1. gaseous SrCp⁻, singlet, anion of: (cyclopentadienyl)strontium: ωB97X-D3(BJ) Sr partial atomic charge (Hirshfeld) -0.38 e, cyclopentadienyl Hirshfeld charge q(Cp) -0.62 e
2. gaseous Sr(O2CH)⁻, singlet, anion of: (formato)strontium: ωB97X-D3(BJ) Sr partial atomic charge (Hirshfeld) -0.39 e, Hirshfeld charge on the formato ligand -0.61 e
3. gaseous Sr(O2CH)2, name: bis(formato)strontium: ωB97X-D3(BJ) Sr partial atomic charge (Hirshfeld) 0.99 e, Hirshfeld charge on each formato ligand -0.50 e
4. gaseous Sr(allyl), name: (allyl)strontium: ωB97X-D3(BJ) Sr partial atomic charge (Hirshfeld) 0.41 e, total Hirshfeld charge of the allyl fragment -0.41 e, integrated spin density on the Sr atom (Hirshfeld partitioning) 0.94, Hirshfeld spin population on the allyl ligand 0.06
5. gaseous SrBr⁻, singlet, anion of: strontium monobromide: ωB97X-D3(BJ) Sr partial atomic charge (Hirshfeld) -0.46 e, Br partial atomic charge (Hirshfeld) -0.55 e
6. gaseous Sr(C5Me5)2⁻, doublet, anion of: bis(pentamethylcyclopentadienyl)strontium: ωB97X-D3(BJ) (remark: more diffuse functions might bind the anion more) Sr partial atomic charge (Hirshfeld) 0.29 e, Hirshfeld charge on each pentamethylcyclopentadienyl ligand -0.64 e, integrated spin density on the Sr atom (Hirshfeld partitioning) 0.58, Hirshfeld spin population on each pentamethylcyclopentadienyl ligand 0.20
7. gaseous Sr(O2CH)⁺, singlet, cation of: (formato)strontium: ωB97X-D3(BJ) Sr partial atomic charge (Hirshfeld) 1.36 e, Hirshfeld charge on the formato ligand -0.36 e
8. gaseous SrS⁺, doublet, cation of: strontium monosulfide: ωB97X-D3(BJ) Sr partial atomic charge (Hirshfeld) 1.29 e, S partial atomic charge (Hirshfeld) -0.29 e, integrated spin density on the Sr atom (Hirshfeld partitioning) 0.08, integrated spin density on the S atom (Hirshfeld partitioning) 0.92
9. gaseous SrI2, name: strontium diiodide: ωB97X-D3(BJ) Sr partial atomic charge (Hirshfeld) 0.84 e, Hirshfeld (stockholder) charge of each I atom -0.42 e
10. gaseous SrCl⁻, singlet, anion of: strontium monochloride: ωB97X-D3(BJ) Sr partial atomic charge (Hirshfeld) -0.45 e, Cl partial atomic charge (Hirshfeld) -0.55 e
11. gaseous SrMe2, name: dimethylstrontium: ωB97X-D3(BJ) Sr partial atomic charge (Hirshfeld) 0.94 e, charge per CH3 ligand (Hirshfeld) -0.47 e